Calculated properties

c-diindium trioxide, native O interstitial (Oᵢ), spin-1/2 center with charge -1 and roughly C1 symmetry
functional: PBEsol on HSE06 geometries
remark: this charge is never the stable one
total indium spin population: 0.00 electrons
total oxygen spin population: 1.00 electrons

zinc-blende InP (F-43m), O on P's site, charge 0, spin 1/2, about Td symmetry
functional: HSE06
total indium spin population: 0.50 electrons
total oxygen spin population: 0.09 electrons
total phosphorus spin population: 0.41 electrons

diamond cubic elemental silicon, complex formed by an O interstitial and In on a lattice site (Oᵢ–In_Si), Q = 0, S = 1/2, point group ~Cs
functional: DD-PBE0 on HSE06 geometries
total indium spin population: 0.13 electrons
total oxygen spin population: 0.05 electrons
total silicon spin population: 0.82 electrons